Computed values

compound, system, theory, remark, quadrupole coupling constant e²qQ/h of ⁷⁵As [MHz], electric field gradient asymmetry parameter, Voronoi spin population of the atom [electrons], PAW-sphere s spin population of the atom [electrons], integrated p spin density inside the atomic PAW sphere [electrons]
cubic GaAs, "Sn at the Ga position complexed with a Ga vacancy (Sn_Ga–V_Ga), charge 0, spin 1, about Cs symmetry, nucleus: As with 4 Ga at 2.45 to 2.47 Å, 7.87 Å from the atom with the most spin, mean of 2 alike", HSE06, probably depends on the cell's size, 16.6, 0.41, 0.041, 0.001, 0.025